Compound  Space group  Theory  Result  experiment
LiFeF4  C2  r²SCAN+U  ρ_calc 3.55 g/cm^3; energy above the lowest-energy combination of other phases 20 meV atom⁻¹  -
2H-LiNbS2  -  DFT-PBE  ρ_calc 4.27 g/cm^3; atomisation energy per atom 5.02 eV atom⁻¹  -
Li2PtS3  P-31m  r²SCAN+rVV10  ρ_calc 5.25 g/cm^3; atomisation energy per atom 4.03 eV atom⁻¹  -
RbAuS3  C2/c  r²SCAN+rVV10  ρ_calc 4.69 g/cm^3; atomisation energy per atom 3.30 eV atom⁻¹  -
RhPtAl2  P4/mmm  DFT-r2SCAN  ρ_calc 10.59 g/cm^3; atomisation energy per atom 5.66 eV atom⁻¹; DOS at the Fermi level 0.236 per eV per atom  -
Tl2Ti4O9  C2/m  DFT-r2SCAN  ρ_calc 5.88 g/cm^3; energy above the lowest-energy combination of other phases 1 meV atom⁻¹; atomisation energy per atom 6.07 eV atom⁻¹  -
HF  Cmc21  DFT-PBE  ρ_calc 1.41 g/cm^3; energy above the lowest-energy combination of other phases -532 meV atom⁻¹; atomisation energy per atom 3.30 eV atom⁻¹  HF (solid, Cmc21): density 1.66 g/cm³ (176 K)
AgTaCl6  R-3  r²SCAN+rVV10  ρ_calc 4.33 g/cm^3; energy above the lowest-energy combination of other phases -2 meV atom⁻¹; atomisation energy per atom 3.83 eV atom⁻¹  -